Simulation summary

1. orthorhombic Rb3Rh2O4 (Cmcm): r2SCAN shifted to the HSE06 gap refractive index extrapolated to infinite wavelength 2.92, optical dielectric constant 8.53, long-wavelength Δn 2.145, double refraction for 589 nm light 1.087, direct absorption onset at α = 1 μm⁻¹ 1.58 eV, calculated blueshift of the absorption onset from the bandgap 0.04 eV
2. trigonal Fr3Bi2Cl9 (P-3m1): r2SCAN+rVV10 shifted to the HSE06 gap ordinary refractive index at 589 nm 1.99, refractive index at 589 nm for light polarized along c 2.00